Calculated properties

DD-r2SCAN predicts that antimony substituting for zinc (Sb_Zn) in B4 ZnO (in its lowest form at each charge) (remark: not checked against measurements) has a lowest diagonal component of the elastic dipole tensor in its principal axes, for charge state +1 and a Fermi level at the valence band edge (positive if it swells the crystal) of 6.8 eV, an intermediate principal value of the force dipole tensor (elastic dipole, positive for dilation of the crystal) in the +1 charge state, E_F at the valence band top of 12.5 eV and a largest principal value of the elastic dipole tensor in charge state +1 with the Fermi level at the VBM (positive for lattice expansion) of 12.7 eV.
HSE06 gives iron substituting for silicon (Fe_Si) in 3C-SiC (in its lowest form at each charge) (remark: not checked against measurements) a lowest principal elastic dipole moment at charge 0 (positive sign: defect expands the lattice) of -0.3 eV, a P_2 (q = 0), elastic dipole tensor eigenvalue with P_1 ≤ P_2 ≤ P_3 (positive for expansion) of 7.2 eV and a maximum eigenvalue of the elastic dipole tensor P_ij for q = 0 (positive = expansive) of 7.2 eV.